Calculated properties

Task: estimate the HSE06+D3 result for periclase (magnesium oxide).
Answer: c33 352 GPa, c44 162 GPa and c66 162 GPa
Experimentally, it has a C44 of 148 GPa (periclase, single crystal, 298 K).